DFT results

r²SCAN+rVV10 predicts that the AcPb2IClF5 (131) surface (space group C2) has a surface energy of 0.54 J/m².

DFT-r2SCAN predicts that Ta5WCrC5 (space group Cmmm) has a density of 14.17 g/cm³, an energy above competing phases of 26 meV/atom, a cohesive energy of 7.99 eV/atom and a states at Fermi level of 0.35 per eV per atom.

DFT-r2SCAN predicts that K2SnSe3 (space group Pnma) has a density of 3.68 g/cm³ and a cohesive energy of 3.11 eV/atom. In the lab, K2SnSe3 (triclinic, P-1) shows a density of 3.53 g/cm³ (single crystal, calculated from X-ray cell).

r²SCAN+rVV10 predicts that Rh2CuKSe4 (space group Cmcm) has a volume of 20.0 Å³ per atom.

DFT-HSE06 gives NiPr2O4 (space group I4/mmm) (remark: 4f levels left out) a calculated least direct gap of 3.02 eV.

DFT-r2SCAN gives HfTiCN (space group P4/nmm) a calculated band gap of 0.00 eV.

DFT-r2SCAN gives half-Heusler MgCuBi (space group F-43m) a shear modulus of 34 GPa and a Young's modulus of 87 GPa.

DFT-r2SCAN predicts that LiMn6Si6 (space group P6/mmm) (elements: metals) has an energy of the cheapest swap of two unlike atoms of 0.98 eV.

HSEsol predicts that Mg11TlSe8S4 (space group P1) has a net magnetic moment of 0.00 μB per atom.

r²SCAN+rVV10 predicts that VSc2O5 (space group Cmc21) (remark: the magnetic order is undecided) has a net magnetic moment of 0.00 μB per atom.

DFT-r2SCAN predicts that LBO (LiB3O5) (space group Pna21) has a net magnetic moment of 0.00 μB per atom.

DFT-r2SCAN gives W7ReSi4 (space group C2) a shear modulus of 157 GPa and a Young's modulus of 402 GPa.

DFT-r2SCAN gives Ti4Mo2N7 (space group P-3m1) a formation energy of -1.23 eV per atom.

DFT-r2SCAN gives Cu2RhLa2 (space group Cmcm) a net magnetic moment of 0.00 μB per atom.

DFT-r2SCAN predicts that the IrHfAs (210) surface (space group Pnma) has a work function of 4.29 eV.

DFT-r2SCAN predicts that NiMgLi2 (space group F-43m) has a volume of 14.8 Å³ per atom.

DFT-HSE06 predicts that DyRbTe2 (space group R-3m) has a volume of 37.5 Å³ per atom.

DFT-HSE06 predicts that ordered Mg5.75Zn0.25SbAsN2 (space group P4/mmm) has a complexity factor of the holes in HSE06 of 1.4, a hole mass in HSE06, in the lightest direction of 0.36 mₑ, a hole mass in HSE06, in the heaviest direction of 0.72 mₑ, a least vertical distance from the holes' band to the next, near its edge, in HSE06 of 0.03 eV, an assured complexity factor of the holes in HSE06 of 1.4 and an assured density-of-states mass of the holes in HSE06 of 0.52 mₑ.

DD-r²SCANH with spin-orbit coupling gives LuLiO2 (space group I41/amd) a calculated band gap of 7.18 eV.

r²SCAN+U gives Bi7Ni4PO24 (space group Pmm2) a net magnetic moment of 0.00 μB per atom.

DFT-PBEsol predicts that the (112) surface of SrTi2N3 (space group Immm) has a surface energy of 1.78 J/m².

DFT-r2SCAN gives KSr2Ni2Ir4Ge2Si2As2 (space group I4/mmm) a volume of 19.2 Å³ per atom.

DFT-HSE06 predicts that Ga5O6N (space group C2/m) has a calculated band gap of 3.70 eV.

r²SCAN+rVV10 predicts that Cd3TeSeS (space group P63mc) has a net magnetic moment of 0.00 μB per atom.